Calculated properties

HfZrTiSe₆ in P312, at p = 1 GPa by rVV10 (remark: without LO-TO splitting) => top zone-centre optical mode 245 cm^-1